Q: What does PBE0-D3(BJ)//ωB97X-D3(BJ) give for the gas-phase addition reaction between W((CH3)3CN)2(N(CH3)2)2 and H2O that gives W((CH3)3CNH)((CH3)3CN)(N(CH3)2)2(OH) (remark: not checked against measurements)?
A: The reaction enthalpy ΔHr (298 K) is -41.8 kJ/mol.

Task: estimate the r²SCAN result for a Ga atom (bonded to 4 O and 1 H; to 5 O without the defect; 1.77 Å from the defect) at an O vacancy holding two H (charge 0; as two H on metals; the missing O was bonded to 1 In, 1 Ga and 1 Zn; nearest metals Zn at 2.1 Å, Ga at 2.2 Å, In at 2.6 Å, Ga at 2.8 Å and Zn at 3.1 Å) in amorphous oxide with a metal composition of In:Ga:Zn = 1:4:1 (remark: not checked against measurements; a learned potential made the glass; with the core hole its sign may differ).
Answer: Ga 1s XPS binding energy shift (initial-state approximation) referenced to the mean of all Ga sites in the defect-free film 0.21 eV and initial-state contribution to the Ga 1s binding energy shift, referenced to the same atom with no defect present 0.27 eV

Task: estimate the r2SCAN+rVV10 result for the etch reaction MgF2(s) + CH3COOH(g) → MgF(CH3COO)(g) + HF(g) of bulk MgF2 (P42/mnm).
Answer: overall reaction energy per atom removed 3.89 eV

Task: estimate the HSE06 on r2SCAN geometries result for an O atom (neighbours Ga at 1.80 Å (which has 3 O), Ga at 1.86 Å (5 O), Zn at 2.00 Å (4 O); 3.19 Å from the defect) at an O vacancy holding one H (charge 0; as H on metal; the missing O was bonded to 2 Ga and 1 Zn; nearest metals Ga at 1.7 Å, Ga at 1.8 Å, Zn at 2.0 Å, Zn at 3.8 Å and In at 3.8 Å) in amorphous InGaZnO4 (remark: a learned potential made the glass; it may ionize in a larger cell; this form is never the stable one in HSE06).
Answer: s-channel spin population in the atom's projector augmented-wave sphere 0.007 electrons and np↑ − np↓ within the atomic PAW sphere 0.070 electrons

Q: What does HSE06 on r2SCAN geometries give for an O atom (bonded to 3 In at 2.12 to 2.19 Å) in amorphous In-Zn oxide (In:Zn = 5:1) (defect-free, quenched sample 3) (remark: such values missed their lab check; a learned potential made the glass)?
A: The nuclear quadrupole coupling constant C_Q of ¹⁷O is 5.51 MHz.

Q: What does r2SCAN+rVV10 give for the band of the O-H stretch of hydrogen-bonded OH bonded to Si (the higher in wavenumber of 2 such; one mode per cell) at the reacting site after the step Hf-O-H* + InMe3 → Hf-O-InMe2* + CH4 (earlier: HfCl4 binds at O-H and loses Cl as HCl, then H2O replaces the grafted group's Cl with OH, releasing HCl (three times)) on Q³ α-cristobalite SiO2(101) surface (4.9 SiOH nm⁻²) (lateral cell size 1.6 nm²) (remark: such values missed their lab check in r2SCAN+rVV10; the product may have lower forms)?
A: The harmonic vibrational frequency is 3415 cm⁻¹ and the harmonic wavenumber with deuterium substituted for hydrogen is 2493 cm⁻¹.

Q: What does HSE give for the La_Zr-V_O complex in monoclinic zirconia (P21/c, #14) (charge -2, spin 1/2, on the O site with 3 Zr at a mean 2.09 Å, about C1 symmetry, nucleus: O with 4 Zr at 2.11 to 2.46 Å, 2.46 Å from the atom with the most spin)?
A: The ¹⁷O isotropic hyperfine coupling constant is -6.12 MHz, the A_dip(¹⁷O) (A∥ = A_iso + 2A_dip) is -0.97 MHz, the ¹⁷O nuclear quadrupole coupling e²Qq/h is -0.80 MHz, the η is 0.33, the Voronoi spin population of the atom is 0.011 electrons and the net s-electron spin within the atom's projector augmented-wave sphere is 0.001 electrons.

Q: What does rev-vdW-DF2 give for a bilayer of H-WSeTe (Te-W-Se from the bottom) on H-WSeTe (Se-W-Te from the bottom) in AbA CbC stacking (sites lettered from the bottom, anions in capitals) (remark: not checked against measurements; sensitive to the choice of valence shells)?
A: The E − E(AbA BaB) is 53.57 meV per unit cell and the van der Waals gap (distance between facing atomic planes) is 3.757 Å.

Task: estimate the r2SCAN+rVV10 result for an N atom (bonded to 2 C and Hf, and to Si of the surface) of intact adsorbed HfCp(NMe2)3 on Si(100)-(2×1) with the dangling bond of every dimer atom saturated by one F (adsorbate coverage of 0.85 per nm²) (remark: partly dissociated, with a bond stretched by over 18%; at best metastable, as a reacted form is lower).
Answer: smallest bond length d(N–C) 1.47 Å, maximum bond distance r_max(N–C) 1.49 Å, bond length d(N-Hf) 2.44 Å, adsorbate–surface N–Si bond length 1.85 Å and z coordinate relative to the highest non-hydrogen atom of the slab without adsorbate 0.2 Å

Q: What does rev-vdW-DF2 give for a bilayer of GaSe-type GaInTe2 (Te-Ga-In-Te from the bottom) on GaSe-type GaInTe2 (Te-In-Ga-Te from the bottom) in AbbA CbbC stacking (stacking notation starts at the bottom, capitals mark anions) (remark: not checked against measurements)?
A: The valence band maximum with respect to the top-surface vacuum level is -5.154 eV and the conduction band minimum relative to the top vacuum level is -4.461 eV.

Q: What does RPBE give for interstitial B next to a vacancy of Ti in TiSi (Pnma) (remark: not checked against measurements; a lower pair with a displaced host atom isn't counted; only metastable, as the same atoms are lower as a pair)?
A: The relative formation energy of B (most stable site = 0) under extreme Ti-rich conditions, at which a native defect forms at no energy cost is 5.67 eV, the relative formation energy of B (most stable site = 0) under extreme Si-rich conditions, at which a native defect forms at no energy cost is 0.00 eV and the formation energy relative to the most stable B site, at the midpoint of the chemical potential range is 2.47 eV.

Q: What does PBEsol on r2SCAN geometries give for an additional silver atom in the amorphous GeSe matrix (q = -1 e, Fermi level in mid-gap, arithmetic mean over the global-minimum sites of the cells) (remark: not checked against measurements; a learned potential made the glass)?
A: The formation energy in the Ag-rich limit (bulk Ag reference) is -0.11 eV and the insertion energy relative to an isolated Ag atom is -3.20 eV.